tetragonal Ni3Fe3CoMn (P-4m2) by GGA-PBE (remark: not the ground state) => net magnetization 1.75 μB/atom
tetragonal MnNaSb (P4/nmm) by AM05 (remark: not the ground state) => net magnetization 1.33 μB/atom